Relaxed structures from a DFT study of the gas-phase oxygen transfer IrCl(CO)3 + N2O → IrOCl(CO)3 + N2

They can include metastable forms and fragments. Learned potentials proposed many of the starting structures.

A free molecule (3 C, 1 Cl, 1 Ir and 4 O atoms, singlet), relaxed in ωB97X-D3(BJ):
9
pbc="F F F"
Ir 0.468 -0.164 -0.255
C -1.369 -0.807 -0.388
O -2.39 -1.249 -0.6
C 0.203 1.657 -0.876
O 0.096 2.711 -1.265
C 0.043 0.088 1.632
O -0.049 0.236 2.751
Cl 1.082 -2.365 0.292
O 1.916 -0.108 -1.291
